Simulation summary

Task: estimate the r²SCAN (CP2K, on a learned potential's structure, spin orbit: False) result for Ga hopping along Ge(for Si³⁺)-O-Si⁴⁺ at a Si(111)/SiO2 interface, model A (across 40: Si-O-Si 159°).
Answer: energy change in the hop 0.846 eV and migration barrier 0.846 eV